Calculated properties

InBiBa2O6 [R-3]
functional: r2SCAN
crystallographic density Dx: 7.61 g/cm^3
energy above the convex hull of competing phases: -34 meV/atom
E_coh: 4.72 eV/atom

KSc2F7 [Cmmm]
functional: r2SCAN+rVV10
crystallographic density Dx: 3.15 g/cm^3
E_coh: 5.66 eV/atom

CeCs2B6O12 [R-3]
functional: r2SCAN+rVV10
crystallographic density Dx: 3.76 g/cm^3
energy above the convex hull of competing phases: 40 meV/atom
E_coh: 6.46 eV/atom

TiNF [R-3m]
functional: r2SCAN+rVV10
crystallographic density Dx: 4.06 g/cm^3
energy above the convex hull of competing phases: 160 meV/atom
E_coh: 5.95 eV/atom

GaPt3Pd2 [P6_3/mcm]
functional: PBEsol
crystallographic density Dx: 16.37 g/cm^3
electronic DOS g(EF): 0.71 per eV per atom

Ca2Cu [I4/mmm]
functional: r2SCAN
crystallographic density Dx: 2.80 g/cm^3
energy above the convex hull of competing phases: 74 meV/atom
E_coh: 2.70 eV/atom
electronic DOS g(EF): 0.86 per eV per atom

TaNbO5 [Cm]
functional: r2SCAN+D4
crystallographic density Dx: 6.06 g/cm^3
energy above the convex hull of competing phases: 22 meV/atom

RhScP [P-62m]
functional: r2SCAN
crystallographic density Dx: 6.58 g/cm^3
energy above the convex hull of competing phases: 7 meV/atom
E_coh: 5.67 eV/atom
electronic DOS g(EF): 0.63 per eV per atom

InNiSb [R-3m]
functional: r2SCAN
crystallographic density Dx: 8.11 g/cm^3
E_coh: 3.36 eV/atom
electronic DOS g(EF): 0.441 per eV per atom

Al5CuNd3 [P-62m]
functional: r2SCAN
crystallographic density Dx: 5.16 g/cm^3
energy above the convex hull of competing phases: 31 meV/atom
electronic DOS g(EF): 0.47 per eV per atom

Eu2PBr [R-3m]
functional: r2SCAN+rVV10
crystallographic density Dx: 6.08 g/cm^3
energy above the convex hull of competing phases: -50 meV/atom
E_coh: 4.28 eV/atom
electronic DOS g(EF): 0.40 per eV per atom

Hf2N2S [P-3m1]
functional: r2SCAN+rVV10
crystallographic density Dx: 9.81 g/cm^3
energy above the convex hull of competing phases: 15 meV/atom
E_coh: 7.25 eV/atom

Ba2SiSe4 [P2_1/m]
functional: r2SCAN+rVV10
crystallographic density Dx: 4.89 g/cm^3
energy above the convex hull of competing phases: -83 meV/atom
E_coh: 4.59 eV/atom
expt.: density = 4.9 g/cm³ (monoclinic, calculated from X-ray cell)

Cu2ZrP2 [P-3m1]
functional: r2SCAN
crystallographic density Dx: 6.05 g/cm^3
energy above the convex hull of competing phases: -78 meV/atom
E_coh: 4.83 eV/atom
electronic DOS g(EF): 0.12 per eV per atom

Ni6YCa3 [P2/m]
functional: r2SCAN
crystallographic density Dx: 5.30 g/cm^3
energy above the convex hull of competing phases: 37 meV/atom
E_coh: 4.00 eV/atom
electronic DOS g(EF): 0.60 per eV per atom

TiP4 [C2/c]
functional: r2SCAN
crystallographic density Dx: 3.29 g/cm^3
E_coh: 4.13 eV/atom
electronic DOS g(EF): 0.36 per eV per atom

Na2SrO2 [P-3m1]
functional: r2SCAN
crystallographic density Dx: 3.66 g/cm^3
energy above the convex hull of competing phases: 16 meV/atom
E_coh: 3.91 eV/atom

TlZrSe2 [P-3m1]
functional: r2SCAN+rVV10
crystallographic density Dx: 7.39 g/cm^3
E_coh: 4.65 eV/atom
electronic DOS g(EF): 0.393 per eV per atom

BeCa2As2 [Ibam]
functional: r2SCAN+rVV10
crystallographic density Dx: 3.68 g/cm^3
energy above the convex hull of competing phases: -53 meV/atom
E_coh: 4.03 eV/atom

Al9Co4Ca2Si5 [P-3m1]
functional: r2SCAN
crystallographic density Dx: 3.45 g/cm^3
energy above the convex hull of competing phases: 76 meV/atom
E_coh: 4.29 eV/atom
electronic DOS g(EF): 0.39 per eV per atom

Na2BH6N [Pmma]
functional: r2SCAN
crystallographic density Dx: 1.27 g/cm^3
energy above the convex hull of competing phases: 31 meV/atom
E_coh: 3.10 eV/atom

CdPd2Yb2 [P4/mbm]
functional: r2SCAN+rVV10
crystallographic density Dx: 10.46 g/cm^3
energy above the convex hull of competing phases: 3 meV/atom
E_coh: 3.69 eV/atom
electronic DOS g(EF): 1.65 per eV per atom

Bi2NiLa [P4/nmm]
functional: r2SCAN
crystallographic density Dx: 9.70 g/cm^3
energy above the convex hull of competing phases: 33 meV/atom
E_coh: 3.91 eV/atom
electronic DOS g(EF): 0.73 per eV per atom

rhombohedral HoOF
functional: r2SCAN
crystallographic density Dx: 8.62 g/cm^3
energy above the convex hull of competing phases: -27 meV/atom
expt.: HoOF (phase not stated): density = 8.4 g/cm³

ThTe [Pm-3m]
functional: PBE
crystallographic density Dx: 10.44 g/cm^3
energy above the convex hull of competing phases: -102 meV/atom
E_coh: 5.44 eV/atom
electronic DOS g(EF): 0.49 per eV per atom
expt.: density = 10.65 g/cm³ (CsCl type, X-ray density)

SbTe3 [C2]
functional: r2SCAN+rVV10
crystallographic density Dx: 6.42 g/cm^3
energy above the convex hull of competing phases: 29 meV/atom
E_coh: 2.60 eV/atom

Cu2KSe2 [I4/mmm]
functional: PBE
crystallographic density Dx: 4.87 g/cm^3
energy above the convex hull of competing phases: -29 meV/atom
E_coh: 3.17 eV/atom
electronic DOS g(EF): 0.57 per eV per atom

SiTe [R3m]
functional: optB88-vdW
crystallographic density Dx: 4.91 g/cm^3

Pt3Al [Fm-3m]
functional: r2SCAN
crystallographic density Dx: 16.83 g/cm^3
energy above the convex hull of competing phases: 245 meV/atom
E_coh: 5.65 eV/atom
electronic DOS g(EF): 0.48 per eV per atom
expt.: Pt3Al (phase not stated): density = 17.453 g/cm³ (X-ray)

Ni6Ge2Si [P-62m]
functional: r2SCAN
crystallographic density Dx: 8.40 g/cm^3
energy above the convex hull of competing phases: -13 meV/atom
E_coh: 4.85 eV/atom
electronic DOS g(EF): 0.26 per eV per atom

VAgK2Se4 [Fddd]
functional: r2SCAN+rVV10
crystallographic density Dx: 4.10 g/cm^3
energy above the convex hull of competing phases: -21 meV/atom
E_coh: 3.58 eV/atom

TlF [P2_13]
functional: r2SCAN+rVV10
crystallographic density Dx: 9.10 g/cm^3
energy above the convex hull of competing phases: 30 meV/atom
E_coh: 3.48 eV/atom
expt.: TlF (Pbcm): cohesive energy = 582 kJ/mol (heats of formation); TlF (α): density = 8.36 g/cm³